Task: estimate the HSE06 ΔSCF on HSE06+D3(BJ) geometries result for a W atom (bonded to 1 H at 1.88 Å and 5 Se at 2.49 to 2.53 Å; bonded to the added H; 3.1 Å into the monolayer WSe2 from the other interface) at a Se vacancy with added 2 H (charge -1; spin moment 1 μB; 2.0 Å into the monolayer WSe2 from the interface) in a stack of a-HfO₂ on monolayer WSe₂ (remark: atoms' shifts narrowly missed their lab check; one small model of the interface; the mean of any spin-split line).
Answer: W 4f core-level shift relative to the same atom in the defect-free structure -0.62 eV